Simulation summary

Calculations on a Ga atom (bonded to 4 O; 2.36 Å from the defect) at an O vacancy (charge +2; the missing O was bonded to 1 In, 1 Ga and 1 Zn; nearest metals In at 2.1 Å, Zn at 2.2 Å, Ga at 2.4 Å, Zn at 2.9 Å and Zn at 3.0 Å) in a-InGaZnO4 with HSE06 on r²SCAN geometries (remark: such values missed their lab check; a learned potential made the glass) yield a ⁷¹Ga C_Q of 22.2 MHz.